Simulation summary

When RhCl(PF3)2* + Si* -> Rh(PF3)2* + SiCl* on Rh (211) is calculated with harmonic transition-state theory on optB88-vdW//rev-vdW-DF2 (remark: the same calculation in rev-vdW-DF2 missed its lab check on barriers; the barrier may be far too high, as the path may not begin at the reactant's lowest pose; only an estimate, as no saddle converged; further bonds break past the saddle), the log₁₀(k_−1/s⁻¹), reverse step, per site with θ = 1 for each reacting adsorbate, T = 300 °C is 0.6.
We ran harmonic transition-state theory on RPBE//rev-vdW-DF2 on the elementary step RuO3* → RuO2* + O* on Si-covered Ru(0001) with 15.7 preadsorbed Si atoms per nm² (simulation cell of 1.02 nm² in the surface plane) (remark: the barrier may be far too high, as the path may not begin at the reactant's lowest pose; the layer is metastable; only an estimate, as no saddle converged) and found that its log₁₀(k_−1/s⁻¹), reverse step, per site with θ = 1 for each reacting adsorbate, T = 300 °C is 1.5 and its common logarithm of the reaction probability per molecule striking the surface from the gas at 300 °C is 0.0.
We ran harmonic transition-state theory on RPBE//rev-vdW-DF2 on the surface reaction SiH3I_ads → SiH3_ads + I_ads on NiSi(111), Ni/Si termination (remark: the saddle is mainly another motion than the bond's breaking) and found that its log₁₀(k_−1/s⁻¹), reverse step, per site with θ = 1 for each reacting adsorbate, T = 300 °C is -2.8 and its common logarithm of the reaction probability per molecule striking the surface from the gas at 300 °C is -8.2.
When Ti(CH3CH(CH2)CH3)(CH3)Cl2* → Ti(CH3)Cl2* + CH3CH(CH2)CH3* on the Al-terminated γ-TiAl(110) surface is calculated with harmonic transition-state theory on RPBE//rev-vdW-DF2 (remark: may include the slab's own magnetism; the saddle has no imaginary mode on a rigid slab), the log₁₀(k_−1/s⁻¹), reverse step, per site with θ = 1 for each reacting adsorbate, T = 300 °C is 6.8.